the reaction CH2NH* → CHNH* + H* on Si-terminated CoSi2(111) was studied in rev-vdW-DF2 (remark: this method missed its lab check), where its forward activation barrier from the adsorbed reactant equals 0.97 eV and its ETS − E(gas-phase reactant) equals -0.66 eV. the gas-phase reaction SiCl3(CH2CH2CH3) + cyclo[CH2SiH2CH2SiH2] → SiCl2(CH2CH2CH3)(CH2SiH2CH2SiH2Cl) (second reactant: a molecular model of a carbosilane ring of two Si; surface modeled: a low-k organosilicate) was studied in PW6B95-D3(BJ)//ωB97X-D3(BJ) (remark: not checked against measurements), where its H(products) − H(reactants) at 298 K equals -100.1 kJ mol⁻¹. perovskite SrTiO3 with 1 Hf for Ti in 4 formula units ((001) film at 0% biaxial strain, space group P1, pseudocubic axes a ≤ b, single domain at 0 K and fixed strain) was studied in DFT (LDA) (remark: the same calculation in r2SCAN+rVV10 missed its lab check; for one orientation of the dopants; the cell is polar, so this may be a frozen ferroelectric's response; its symmetry isn't settled; omits the quantum motion that keeps real SrTiO3 non-polar), where its mean static dielectric constant ε0 equals 115, its static dielectric constant perpendicular to the film equals 63.4, its static dielectric constant ε0 in the a direction equals 119, its zero-frequency dielectric constant for E ∥ b equals 164 and its c-axis static κ equals 63.4. Ni(CH₂CHCH₂)₂(ads) → Ni(CH₂CHCH₂)(CH₂CHCH)(ads) + H(ads) on Ni-terminated δ-Ni₂Si(100) (axes b < a < c) was studied in r²SCAN+rVV10//rev-vdW-DF2 (remark: the same calculation in rev-vdW-DF2 missed its lab check), where its forward activation barrier from the adsorbed reactant equals 0.59 eV and its ETS − E(gas-phase reactant) equals -2.61 eV. Within scalar-relativistic r²SCAN, an isolated pair of neutral I and W atoms (lowest electronic state found, relative to the separate atoms) (remark: not checked against measurements; lacks spin-orbit coupling, which matters here) is found to have an E_int at R = 2 Å of 1.959 eV, an E_int at R = 2.2 Å of -1.464 eV and an E_int at R = 2.4 Å of -2.795 eV. Within DFT-HSE06, Ni at an interstitial site in orthorhombic Ta₃N₅ (remark: a lower state may be missing; this method missed its lab check on levels) is found to have a no-phonon line energy for hole trapping by the defect in charge state +1 of 1.19 eV, a lattice relaxation energy for hole capture by the +1 charge state of 0.90 eV, an avg. phonon energy (h⁺ capture at q = +1) of 39 meV and a classical energy barrier for hole capture by multiphonon emission at charge +1 of 0.02 eV. An unsupported Ø 0.8 nm nanowire with [0001] axial orientation, made of Ru (P6₃/mmc) (16 atoms per repeat, 300 K, current along the wire, by projection on atomic spheres) was studied in DFT-r2SCAN (remark: magnetic here, unlike the bulk, perhaps spuriously), where its ballistic conductance fraction at undercoordinated sites equals 85.0 %. Within PBE0-D3(BJ)//ωB97X-D3(BJ), the electron-attachment-induced cleavage of vapor-phase ZrCl₂Br into neutral ZrClBr and the atomic chlorine anion (remark: not checked against measurements) is found to have a thermochemical threshold at 0 K of 1.68 eV. a single F atom on hydroxylated monoclinic-phase ZrO₂(-111) with a bridging OH density of 4.5 nm⁻² (coverage 0.75 per nm²) was studied in r²SCAN+rVV10 (remark: a bond of the surface opens), where its slab deformation energy equals 2.20 eV, its ΔE_int of the deformed adsorbate and slab equals -5.15 eV, its E_ads,nl (nonlocal dispersion part of the adsorption energy) equals -0.05 eV, its ΔZPE_ads equals 0.05 eV and its largest harmonic wavenumber of the adsorbed species equals 509 cm⁻¹. Within DFT-r2SCAN, an O atom (bonded to 3 In and 1 Zn; 3.27 Å from the defect) at interstitial H (charge -1; as H on metal; nearest metals Zn at 1.6 Å, In at 1.8 Å, In at 3.4 Å, In at 3.4 Å and Zn at 3.4 Å) in non-crystalline InGaZnO₄ formed by cooling at 3 kelvin per picosecond (remark: such values missed their lab check; a learned potential made the glass; usually not the lowest form at this charge; includes a lasting rearrangement of the glass) is found to have a ¹⁷O quadrupolar coupling constant C_Q of 2.16 MHz and an EFG tensor asymmetry of 0.32. gaseous SbBr (name: antimony monobromide) was studied in B2GP-PLYP-D3(BJ)//ωB97X-D3(BJ) (remark: not checked against measurements), where its first vertical ionization energy equals 8.22 eV, its adiabatic ionisation potential (AIP) equals 8.18 eV, its VEA equals 1.38 eV, its adiabatic electron affinity (AEA) equals 1.53 eV and its E(neutral) − E(anion) at the anion's equilibrium geometry equals 1.57 eV. a (001)-oriented SrNbO₃/P4mm-PbZr₀.₅Ti₀.₅O₃/SrNbO₃ heterostructure with SrO-terminated electrodes under short-circuit boundary conditions (17 cation planes thick, ending in (Zr,Ti)O2, ordered alloy, cubic perovskite SrNbO3 strained to fit the film, abrupt single-domain model) was studied in spin-polarized r²SCAN+rVV10 on geometries relaxed without spin (remark: the same calculation in HSE06 missed its lab check; sensitive to the k-mesh; carriers spilled into the film in r2SCAN+rVV10, so barriers and fields reflect a pinned band edge, not the interface), where its electron Schottky barrier height with polarization pointing away from the interface equals 0.39 eV, its electron Schottky barrier height with polarization pointing toward the interface equals -0.37 eV, its Φp (P pointing away from the interface) equals 2.43 eV and its hole barrier Φh at the interface with positive bound polarization charge equals 3.18 eV. The reaction SiHCl3(g) → SiCl3* + H* (dissociative adsorption) at the two atoms of one dimer (bare Si and bare Si) on otherwise Cl-covered Si(001)-2×1 (2.36 nm² cell) was studied in HSE06-D3(BJ)//r²SCAN+rVV10 (remark: r2SCAN+rVV10 missed its lab check on barriers), where its activation energy Ea measured from the adsorbed state equals 0.69 eV, its ΔE‡ relative to separated reactants equals -0.08 eV, its Ea,rev equals 2.29 eV and its overall barrier Eb (biggest climb from any state to a downstream state in the energy diagram) equals 0.69 eV. Within harmonic transition-state theory on RPBE//rev-vdW-DF2, the reaction SiC* → C* + Si* on Si-terminated Mo3Si(110) is found to have a lg(k_fwd/s⁻¹) at 200 °C of 4.0, a lg(k_fwd/s⁻¹) at 300 °C of 5.5, a lg(k_fwd/s⁻¹) at 400 °C of 6.6 and a log10 of the reverse rate coefficient in s⁻¹ per surface site at 300 °C, for unit coverages of the reacting species of 8.8. the gas-phase dissociation GeH2(C2H4)⁻ (rearranged) → GeH(C2H4)⁻ + H was studied in ωB97M-V//ωB97X-D3(BJ) (remark: not checked against measurements), where its dissociation energy at 0 K equals 1.73 eV. Within transition-state theory on r²SCAN+rVV10 (no better than guessing on published processes), the initial uptake of bis(cyclopentadienyl)ruthenium after the inhibitor ethanol (100 Pa; a layer with a one-molecule gap in each cell wherever it stays) on clean TiN(100) versus amorphous SiO₂ with a surface OH density of 4.1 per nm² (precursor at 10 Pa) (remark: this method missed its lab check on sticking probabilities; first steps on ideal surfaces, not a film's selectivity; one patch of a glass that a learned potential made; the limits are for a further step that takes 1 s or no time; the slab has a lower form; this approach missed its lab check on selectivity; uptake on TiN(100) may be too low) is found to have a lower bound on log10 of the TiN(100):SiO₂ uptake-rate ratio at 150 °C of -15.3, a lower bound on log10 of the TiN(100):SiO₂ uptake-rate ratio at 250 °C of -15.6, a lower bound on log10 of the TiN(100):SiO₂ uptake-rate ratio at 350 °C of -15.7, an upper limit of lg(R_TiN(100)/R_SiO₂) at T = 150 °C of -4.3, an upper limit of lg(R_TiN(100)/R_SiO₂) at T = 250 °C of -4.3 and an upper limit of lg(R_TiN(100)/R_SiO₂) at T = 350 °C of -4.2. the gas-phase dissociative electron attachment e⁻ + ZnMe(OAc) → Zn(OAc) + CH3⁻ was studied in B2GP-PLYP-D3(BJ)//ωB97X-D3(BJ) (remark: not checked against measurements), where its thermochemical threshold at 0 K equals 3.12 eV. the S-decorated Σ13 [001](510) symmetrical tilt boundary in fcc copper (1.02 solute atoms per nm²) was studied in RPBE (remark: the same calculation in r2SCAN missed its lab check), where its strongest-binding-site segregation energy, relative to the most stable site in bulk Cu (negative if bound) equals -0.90 eV. Within harmonic transition-state theory on rev-vdW-DF2, the decomposition of chemisorbed or physisorbed CH₃O to surface-bound HCHO and H on N/Ti-terminated TiN(100) (remark: this method missed its lab check on barriers) is found to have a lg(k_fwd/s⁻¹) at 200 °C of -5.4, a lg(k_fwd/s⁻¹) at 300 °C of -2.5, a lg(k_fwd/s⁻¹) at 400 °C of -0.5 and a log10 of the reverse rate coefficient in s⁻¹ per surface site at 300 °C, for unit coverages of the reacting species of 8.9. The reaction O-[C4H12NSi]* + Ru(EtCp)2 → O-Ru(EtCp)* + [C4H12NSi]EtCp (Ru(EtCp)2 = bis(ethylcyclopentadienyl)ruthenium) at a full inhibitor layer of bis(dimethylamino)dimethylsilane (bound by SiMe2(NMe2)2 + H* → SiC4H12N* + C2H7N; 0.7 per nm²) on model SiOCH: methylated a-SiO₂, 2.8 Si-CH₃ nm⁻², 1.4 OH nm⁻² (1.45 nm² cell, gas at 10 Pa) was studied in transition-state theory on HSE06-D3(BJ)//r²SCAN+rVV10 (remark: not checked against measurements; a higher saddle may lie on the way; from a constrained structure, not a true saddle; one patch of a glass that a learned potential made; the slab may have a lower form; with estimated vibrations), where its log10 of the net rate per site in s⁻¹ at 150 °C, ignoring competing reactions equals -41.0, its log10 of the net rate per site in s⁻¹ at 250 °C, ignoring competing reactions equals -33.4 and its log10 of the net rate per site in s⁻¹ at 350 °C, ignoring competing reactions equals -28.2. O-vacancy defect in a-In-Ga-Zn-O of metal composition In:Ga:Zn = 3:2:1 (atomic) (174-atom sample no. 1) was studied in HISS (remark: a learned potential made the glass; not checked against measurements; the highest saddle's energy is only estimated), where its long-range migration barrier from the lowest-energy site, charge state +2 equals 1.88 eV. the gas-phase ion-pair formation e⁻ + Zn(OiPr) → Zn⁺ + OiPr⁻ + e⁻ was studied in PBE0-D3(BJ)//ωB97X-D3(BJ) (remark: not checked against measurements), where its thermochemical threshold at 0 K equals 8.88 eV. Within r²SCAN+rVV10//rev-vdW-DF2, SiH₃N(CH₃)₂* → N(CH₃)₂* + SiH₃* on Si-terminated IrSi(011) (b < a < c) (remark: the same calculation in rev-vdW-DF2 missed its lab check; it probably has a faster way to split; only an estimate, as no saddle converged) is found to have an ETS − E(gas-phase reactant) of -1.55 eV. SiHCH3 adsorbed on Si-terminated TiSi(210) (axes b < c < a) was studied in rev-vdW-DF2, where its minimum Si(ads)-Si(surf) bond distance equals 2.37 angstrom, its d_min(Si–Ti), adsorbate Si to surface Ti equals 2.50 angstrom, its d_min(H–Ti), adsorbate H to surface Ti equals 1.91 angstrom, its C-H bond length of the adsorbed species equals 1.10 angstrom, its C-Si bond length of the adsorbed species equals 1.89 angstrom and its Si-H bond length of the adsorbed species equals 1.61 angstrom. Within r²SCAN+rVV10, tetragonal (P42/nmc) HfO2 with Ba on 3.12% of the cation sites and compensating vacancies on 1.56% of the O sites (clamped to the polar phase's (001) plane at +1% biaxial strain, in its own lowest orientation, one quasi-random Hf31BaO63 cell) (remark: the tetragonal cell is distorted, and is tetragonal only on average) is found to have an average effective coordination number of Ba of 8.1, an average bond length of Ba of 2.647 angstrom, an average effective coordination number of Hf of 6.4, an average bond length of Hf of 2.134 angstrom, an average effective coordination number of O of 3.2 and an average bond length of O of 2.138 angstrom. An O atom (bonded to 2 Ga and 1 Zn; 3.01 Å from the defect) at an O vacancy holding one H (charge -1; as H on metal; the missing O was bonded to 3 Ga; nearest metals Ga at 1.4 Å, Ga at 1.6 Å, Ga at 2.2 Å, Ga at 3.4 Å and Zn at 3.4 Å) in amorphous Ga-Zn mixed oxide with a molar Ga-to-Zn ratio of 2:1 was studied in DFT-r2SCAN (remark: not checked against measurements; a learned potential made the glass; metals trap two of the electrons, and in HSE06 such forms are almost never as stable as charge +1; without the cell's charged background, about 0.2 eV higher per unit of positive charge; with the core hole its sign may differ), where its ΔEB(O 1s, initial state) with respect to the pristine-film O average equals -0.79 eV and its defect-induced initial-state shift in the O 1s binding energy of the same atom equals -0.27 eV. an isolated system of one neutral molybdenum atom and one neutral mercury atom (lowest electronic state found, the interaction energy over the bare nuclei's repulsion) was studied in scalar-relativistic r²SCAN (remark: not checked against measurements), where its φ(r = 0.9 Å) equals 0.00819, its φ(r = 1 Å) equals 0.00566, its φ(r = 1.1 Å) equals 0.00398, its φ(r = 1.2 Å) equals 0.00284, its φ(r = 1.3 Å) equals 0.00205 and its φ(r = 1.4 Å) equals 0.00150. Within r²SCAN-D4//ωB97X-D3(BJ), the gas-phase dissociation SiCl3(OSiH3) → SiCl3 + SiH3O (remark: not checked against measurements) is found to have a BDE at 0 K of 5.43 eV. ThCr2Si2-type LaIr₂Si₂ (r2SCAN structure) was studied in LAK, where its G/A (ballistic) across (001) equals 0.524 ×10¹⁵ S/m², its G/A (ballistic) across (100) equals 0.311 ×10¹⁵ S/m², its G/A (ballistic) across (110) equals 0.301 ×10¹⁵ S/m², its G/A (ballistic) across (101) equals 0.356 ×10¹⁵ S/m² and its G/A (ballistic) across (111) equals 0.331 ×10¹⁵ S/m². Within r²SCAN-D4//ωB97X-D3(BJ), the capture of a free electron by vapor-phase AlH₃(C₂H₄) with dissociation to AlH₃⁻ + C₂H₄ (remark: not checked against measurements) is found to have a thermochemical threshold at 0 K of -0.06 eV. Within r²SCAN+rVV10, an N atom (in C6H18HfN3; bonded to 2 C and Hf, and to Rh of the surface; one of 2 alike) of the adsorbed product of the step Hf(NMe2)4 → Hf(NMe2)3* + NMe2* on uncovered (111) face of rhodium (coverage 1.01 per nm²) (remark: the product may have lower forms) is found to have a bond length d(N-C) of 1.46 angstrom, a bond length d(N-Hf) of 2.13 angstrom, a distance from adsorbate N to the bonded surface Rh atom of 2.23 angstrom and a vertical offset Δz from the highest non-H atom of the pre-adsorption surface of 2.4 angstrom. Within DD-PBE0 on HSE06 geometries, Hf-site As in monoclinic HfO₂ (charge -2, spin 1/2, about C1 symmetry) (remark: this charge is never the stable one) is found to have a total net spin on arsenic atoms of 0.61 electrons, a total net spin on hafnium atoms of 0.06 electrons and a total net spin on oxygen atoms of 0.33 electrons.